| formula | case | functional | remark | mixing energy relative to isostructural GaS and GaTe sheets [meV per atom] |
|---|---|---|---|---|
| Ga$_{6}$TeS$_{5}$ | two-dimensional crystal | DFT (PBE) | doubtful: the cell and its end members may not have kept one structure | 13.30 |
| ordered GaTe$_{0.75}$S$_{0.25}$ | two-dimensional crystal | PW91 | - | 30.04 |